First-principles data

La₂Te₂S (Ibam) | r2SCAN+rVV10 | E_hull 70 meV atom⁻¹ | cohesion energy 5.35 eV per atom | theoretical density 5.64 g/cm3 | spin-orbit-corrected formation energy per atom -2.040 eV per atom